Computed values

Within ωB97M-V//ωB97X-D3(BJ), the silyl-transfer reaction TaCl5 + SiHCl3 → Ta(SiCl3)Cl4 + HCl in the gas phase (remark: not checked against measurements) is found to have a reaction enthalpy at 298 K of 117.6 kJ/mol, a Gibbs energy of reaction at 100 °C and 1 bar of 124.3 kJ/mol, a Gibbs energy of reaction at 200 °C and 1 bar of 126.5 kJ/mol, a Gibbs energy of reaction at 300 °C and 1 bar of 128.6 kJ/mol and a Gibbs energy of reaction at 400 °C and 1 bar of 130.8 kJ/mol.
Within ωB97M-V/SMD//B3LYP-D4 with 12 explicit outer waters, the water-solvated [Ta(H3SiO4)(OH)4(H2O)] complex (octahedral, singlet, ligand bound by 1 O, protonated at O ×3; ligand, in any protonation state: silicate) is found to have a total intrinsic atomic orbital charge on the outer waters of 0.20 e.
Within CCSD(T)//ωB97X-D3(BJ), gaseous Si(vinyl)4 (name: tetravinylsilane) (remark: not checked against measurements) is found to have a vertical ionization energy of 9.85 eV and an adiabatic ionization energy (the cation is rearranged) of 7.78 eV.
Within r2SCAN+rVV10, TiCl4 on fluorinated α-Al2O3(1-102) with a terminal F coverage of 8.2 nm⁻² and a bridging F coverage of 8.2 nm⁻² (intact molecule, surface coverage 0.82 nm^-2) (remark: the surface is metastable, as it has a lower form; at best metastable, as a reacted form is lower in r2SCAN+rVV10; a bond of the surface opens) is found to have a net Bader charge on the adsorbate of 0.02 e and a vacuum level shift on adsorption of -1.45 eV.
wz-GaN:Mg,Ti with 16.7% Mg and 16.7% Ti as percentages of all cation sites ((0001) film, 0% biaxial strain, one Ga32Mg8Ti8N48 SQS, single-domain) was studied in r2SCAN+rVV10, where its clamped-ion piezoelectric constant e33 equals -0.89 C/m², its internal-strain part of the piezoelectric constant e33 equals 2.04 C/m² and its clamped-ion elastic constant C33 equals 398 GPa.
Within ωB97X-D3(BJ), gaseous HfCl3(OAc) (name: (acetato)trichlorohafnium) is found to have a shortest Hf-Cl distance (center to ligand) of 2.327 Å, a longest Hf-Cl distance (center to ligand) of 2.340 Å, a shortest Hf-O distance (center to ligand) of 2.144 Å, a longest Hf-O distance (center to ligand) of 2.211 Å, a smallest Cl-Hf-Cl angle of 103 degrees and a largest Cl-Hf-Cl angle of 114 degrees.
Within ωB97X-D3(BJ), gaseous Ru(dmae)⁻ (quintet, anion of: (2-dimethylaminoethoxo)ruthenium) is found to have a zero-point energy of 3.896 eV.
The reaction AsH3(g) + Cl* → AsH2* + HCl(g) (exchange with a surface group; the two bonds swap partners) at a surface Si atom on Si(110):Cl (cell area 1.25 nm²) was studied in HSE06-D3(BJ)//r2SCAN+rVV10 with a CCSD(T) cluster correction (remark: not checked against measurements; includes the strain of a crowded layer), where its adsorption energy before reaction (negative if bound) equals -0.18 eV and its reaction energy (from the separated reactants to the separated products) equals 0.35 eV.